First-principles data

DFT (PBEsol) run on IrKS2 in P6_3/mmc finished: elastic constant C13 = 42.90 GPa, elastic constant C33 = 86.63 GPa, elastic constant C44 = 32.15 GPa, Poisson's ratio (Hill average) = 0.273, longitudinal speed of sound in a polycrystal = 4.564 km/s, transverse speed of sound in a polycrystal = 2.552 km/s
HSE06 hybrid DFT run on Ga2AlBP3Sb in P3m1 finished: density of states within about 0.2 eV of the Fermi level = 0.084 states/eV per atom